Computed values

[RPBE ΔSCF on r²SCAN+rVV10 geometries] adsorbate-free Mo(110), surface Mo atom (bonded to 10 Mo, and to 2 C and Mg of the adsorbate; 0.2 Å above the adsorbate-free surface's top heavy atom; one of 2 alike) beside intact adsorbed MgCp2, adsorbate coverage of 0.89 per nm² (remark: its lab check passed, but had no case like this; partly dissociated, with a bond stretched by over 18%): EB(Mo 3d5/2) (EF = 0, calibrated to one experimental line) = 227.77 eV, Mo 3d5/2 chemical shift referenced to the substrate's own Mo 3d5/2 line = -0.13 eV